Simulation summary

Formula; Space group; System; Theory; Remark; Result
MgZn7Se2Te6; Cm; In substituting for Zn (site 6 of 7), 1 in 14; HSE06; -; "calculated largest E_g near the Fermi energy 1.432 eV; calculated energy gap between occupied and unoccupied states 0.000 eV"
Ga2Zn2Au2Ca; R-3m, no. 166; substitutional silver impurity at the zinc site (Ag(Zn)), site fraction 1/8; MS0; doubtful: it includes the strain energy of another functional's geometry; energy of substitution 0.3 eV
NiFeHfSi2; I-4m2, no. 119; -; HISS; -; calculated bandgap 0.0 eV
TlCu2InCl6; R-3; Al substituting for In, 1 in 4; PBEsol; -; energy of substitution -1.4 eV